Calculated properties

CdInAsS (R3m) | r2SCAN+rVV10 | volume: 26.7 Å³/atom
Ta2V3C4 (C2/m) | r²SCAN | volume: 10.6 Å³/atom